When rhombohedral Li2PtAl3O6 (R-3m) is calculated with PBEsol, the shear modulus G is 108 GPa and the E is 267 GPa.

We ran r2SCAN+U on monoclinic Na4SrFe3(PO4)4 (Pm) and found that its shear modulus G is 39 GPa and its E is 101 GPa.

We ran r2SCAN+rVV10 on orthorhombic AcTe2S (Cmcm) and found that its shear modulus G is 27 GPa and its E is 67 GPa.

When rhombohedral TlCu3In7Te12I (R3) is calculated with r2SCAN+rVV10, the shear modulus G is 11 GPa and the E is 30 GPa.